Calculations on Ti6Ni3AgAl2 in I4mm with DFT-r2SCAN yield a density of states within about 0.4 eV of the Fermi level of 1.058 states/eV per atom.